Computed values

Calculations on silver interstitial migration in wurtzite GaN (q = +1) with DFT (r2SCAN) (remark: this method missed its lab check) yield an E_mig (within the (0 0 1) plane) of 0.31 eV.
With RPA+ on r2SCAN's orbitals, we obtain for P migration by the interstitial mechanism in GaAs (zinc-blende, charge -1) an E_mig for diffusion in three dimensions of 0.89 eV.
Calculations on a (112̄3) slab of eta-Cu₂In (outermost layer Cu, subsurface CuIn and, on the other side, outermost layer CuIn, subsurface Cu) with DFT (r2SCAN) yield an average surface energy of 0.88 J/m² and an average tensile surface stress (τ11 + τ22)/2 of 2.4 N/m.
Calculations on a copper vacancy in příbramite (CuSbSe₂) with hybrid DFT (HSE06) yield a charge-state transition level (0/−) referenced to the VBM of 0.02 eV and a charge-state transition level (0/−) under the CBM of 1.18 eV.
Calculations on antimony replacing germanium in kyanite-type Al₂GeO₅ in #2 (Wyckoff 2i, at 0.21 0.7 0.07 in direct coordinates) with r2SCAN with HSE06 band edges yield a charge-state transition level (+/0) referenced to the VBM of 3.92 eV, a charge-state transition level (+/0) under the CBM of 2.12 eV, a charge-state transition level (0/−) referenced to the VBM of 4.44 eV and a charge-state transition level (0/−) under the CBM of 1.60 eV.
Calculations on the (001) surface of InGaSb2 in I-42d (ending in half a plane of Sb over InGa) with r2SCAN+rVV10 yield a surface energy γ of 0.81 J/m².
Calculations on a (100) slab of BiCuSe₂ in #62 (outermost layer Se, subsurface Se and Bi) with r2SCAN+rVV10 yield a change in distance of the outermost Se atoms from the slab midplane on relaxation of 0.03 Å.
With DFT (r2SCAN), we obtain for the (101) surface of NbMo7 in P4/mmm (ending in half a plane of NbMo over 2 Mo) a mean in-plane tensile surface stress of 2.4 N/m.